Simulation summary

crystal	symmetry	case	functional	remark	result
step Ir(cyclo-CCH2CH2CHCHCH2CH2CH)* → Ir* + cyclo-CCH2CH2CHCHCH2CH2CH* on Ir(111) + 3.9 N/nm²	-	A = 1.03 nm²	harmonic transition-state theory on optB88-vdW//rev-vdW-DF2	the same calculation in rev-vdW-DF2 missed its lab check on clean surfaces' barriers; the layer rearranges into a higher form than its reference, and a lower one may exist; a lower path may have been missed; DFT didn't follow the whole path; the saddle is mainly another motion than the bond's breaking	log10 of the backward rate constant in s⁻¹ (300 °C, per site at unit coverages) 1.4
zinc-blende BP	F-43m	Bi on B's site	r²SCAN	-	unpaired electrons (charge +2) 0.0; unpaired electrons (charge +1) 1; unpaired electrons (charge 0) 0.0; local moment on the Bi atom (charge +1, in its PAW sphere) 0.00 μB
Pb/Pd(111) (single adatom)	-	-	transition-state theory on r2SCAN+rVV10 with PBEsol's prefactor	this method missed its lab check on barriers; the slab's magnetism may be an artefact	rate per path of hopping in the easiest direction (25 °C) 1.5e+10 s⁻¹; rate per path of hopping in the easiest direction (100 °C) 3.6e+10 s⁻¹
clean Si0.5Ge0.5(001)-2×1	-	band of the Si-H stretch of SiH3 bonded to Si (the lower in wavenumber of 2 such; one mode per cell) at the reacting site after the step Si2H6(g) → Si2H5* + H* (at the two atoms of one dimer (bare Si and bare Si)), 2.5 nm² cell	r2SCAN+rVV10	the product may have lower forms	harmonic wavenumber 2157 cm-1; anharmonic wavenumber (Morse estimate) 2076 cm-1; harmonic wavenumber with D in place of H 1544 cm-1
α-Al2O3	-	Pt_Al defect, charge 0, spin 1/2, about C1 symmetry, nucleus: O with 3 Al at 1.80 to 1.92 Å and 1 Pt at 2.14 Å, 2.14 Å from the atom with the most spin	HSE	-	net p spin on the atom (in its PAW sphere) 0.117 electrons
polar orthorhombic Pca21 phase of Hf0.5Zr0.5O2 with sulfur on 1.56% of the anion sites	-	zero stress, one Hf16Zr16O63S SQS supercell, coherent switching, oxygen moving across the cation planes, Pbcm pathway	GGA-PBEsol	the same calculation in r2SCAN+rVV10 missed its lab check; real films switch at far lower fields	intrinsic coercive field from the path's steepest slope (forward) 14.8 MV/cm; intrinsic coercive field from the path's steepest slope (backward) 14.7 MV/cm
N at the Σ3 (112)[1-10] symmetric tilt grain boundary (coherent twin) in bcc W	-	interstitial, 2.71 solute atoms per nm²	r2SCAN + Landauer transport	this method missed its lab check on pure metals' clean boundaries; may not be converged	specific resistance added to the clean boundary's 0.172 fΩ m²; specific resistance 1.17 fΩ m²; mean electron reflection probability 49.4 %; Landauer conductance per area 0.4234 ×10¹⁵ S/m²
amorphous ZrO2	-	reaction Zr-O + HBr → Zr-Br + H-O of one molecule with one Zr-O bond, at one 2.01 Å bond picked for a low product, with the attacked Zr bonded to 7 O, and the leaving O to 2 Zr at an angle of 146° to the bond	rev-vdW-DF2 on r2SCAN+rVV10 geometries	the same calculation in r2SCAN+rVV10 missed its lab check on reaction energies; a learned potential made the glass; other bonds change too; the search is unsure in glasses with a metal; the molecule falls apart with no barrier; the attacked bond doesn't fully break	reaction energy (from the free gas and the empty glass, negative if favourable) -0.26 eV
amorphous multicomponent oxide with In, Ga and Zn cations in a mole ratio of 1:3:6	-	Zn atom (bonded to 3 O; 3.41 Å from the defect) at an O vacancy (charge +2; the missing O was bonded to 1 In and 3 Zn; nearest metals Zn at 2.0 Å, Zn at 2.0 Å, In at 2.4 Å, Zn at 2.5 Å and Zn at 2.9 Å)	LAK on r2SCAN geometries	such values missed their lab check; a learned potential made the glass	quadrupole coupling C_Q of ⁶⁷Zn 57.2 MHz
amorphous InGaO_x (In/Ga = 1/2)	-	Ga atom (bonded to 4 O at 1.82 to 1.91 Å) (the lower in coupling of 2 such), quenched structure 3, no defects	LAK on r2SCAN geometries	such values missed their lab check; a learned potential made the glass	quadrupole coupling C_Q of ⁷¹Ga -14.3 MHz
gas-phase protolysis Ru(dmpd)2 + N2H4 → Ru(NH2NH)(dmpd) + Hdmpd	-	Hdmpd: 2,4-dimethyl-1,3-pentadiene, dmpd: 2,4-dimethylpentadienyl	transition-state theory with Eckart tunneling on ωB97M-V//ωB97X-D3(BJ)	this method missed its lab check on rates	log10 of the rate constant in cm³ molecule⁻¹ s⁻¹ (100 °C, high-pressure limit) -25.4; log10 of the rate constant in cm³ molecule⁻¹ s⁻¹ (200 °C, high-pressure limit) -23.1; log10 of the rate constant in cm³ molecule⁻¹ s⁻¹ (300 °C, high-pressure limit) -21.6; log10 of the rate constant in cm³ molecule⁻¹ s⁻¹ (400 °C, high-pressure limit) -20.5
aqueous H2O2–HCl oxidation of the Ge–H bond of GeH(SiH3)2–H as a molecular model of SiGe	-	+3 explicit H2O, [preassociated etchant] = 1 M, one-step oxidation	ωB97M-V/C-PCM//B3LYP-D4	this method missed its lab check	Gibbs energy of the reactant complex relative to the separated reactants (25 °C) 40.2 kJ/mol; Gibbs energy of the transition state relative to the separated reactants (Ge-O forms, H-O forms, Ge-H breaks and O-O breaks, 25 °C) 131.8 kJ/mol; Gibbs energy of the product complex relative to the separated reactants (25 °C) -369.0 kJ/mol
Mo interstitial in a-WO3	-	total charge +6, sample mean over the set of cells	r²SCAN	not checked against measurements; a learned potential made the glass; a saddle is unconfirmed; a lower path may be missing; the glass settles at the lowest site, which raises the barrier	barrier to migrate 10 Å from its lowest site 3.21 eV
dissociation of [Zn(CH2N5)(H2O)5]⁺ into [Zn(CH2N5)(OH)(H2O)3], H2O and H⁺ in water	-	ligand, in any protonation state: 5-aminotetrazolate	DLPNO-CCSD(T)/CBS//B3LYP-D4 plus ωB97M-V/SMD solvation with no outer waters and a literature proton hydration energy	the same calculation in ωB97M-V/SMD missed its lab check; the method's mean absolute error on like measurements is 4.4 log units	pKa at 25 °C 7.3
InGaZnO4:P (R3m, 11.1% substitution on the Zn site, [P] = 1.4×10²¹ cm⁻³)	-	periodically doped crystal, Ga and Zn segregated by layer, neutral dopants in a Cs configuration, cell held at the pristine r2SCAN size and shape, no spin-orbit interaction	TASK on r2SCAN geometries	not checked against measurements; the host is distorted throughout the cell; another form is close in energy, and other methods may prefer it; the valence band edge is ill-defined	calculated mean energy of the lowest impurity band in the gap (above the valence band edge) 0.19 eV; calculated bottom of the lowest impurity band in the gap (above the valence band edge) 0.14 eV; calculated top of the lowest impurity band in the gap (above the valence band edge) 0.25 eV; filling of the lowest impurity band in the gap 100 %; share on P of the lowest impurity band in the gap 0.0 %; share on P's neighbors of the lowest impurity band in the gap 28 %
amorphous Si3N4 with NH2 and NH surface densities of 4.3 and 4.3 nm⁻²	-	etch step (*N)2SiF2 + HCl(g) → (*N)SiClF2 + *NH (HCl breaking the Si-N back bond; once the site has reacted with 1 HF), reacting Si: initial d(Si-F) = 1.59, 1.60 Å, d(Si-N) = 1.71, 1.73 Å, 1.71 Å bond broken, 1.16 nm² supercell	rev-vdW-DF2//r2SCAN+rVV10	not checked against measurements; one patch of a glass that a learned potential made; one site of one small amorphous model; the surface is metastable, as it has a lower form	reaction energy (from the separated reactants to the product, at the best site found) -0.86 eV